Calculated properties

NbMo3O8 (C222, orthorhombic) by SevenNet-l3i5 (machine-learned potential) -> lowest optical phonon at the zone centre (negative if imaginary) 84.50 cm⁻¹
ordered Mg0.5Zn0.5O (Cm, monoclinic), +1.5% biaxial strain in (001), no Poisson relaxation by PBEsol -> lowest optical phonon at the zone centre (negative if imaginary) 107.9 cm⁻¹, mean electronic relative permittivity 3.792, long-wavelength refractive index (mean over directions) 1.947
HfSSe (P3m1) by optB88-vdW -> lowest optical phonon at the zone centre (negative if imaginary) 105.4 cm⁻¹
D022 TiAl3, at a pressure of 3 GPa by PET-OMAD-S (machine-learned potential) -> lowest optical phonon at the zone centre (negative if imaginary) 210.7 cm⁻¹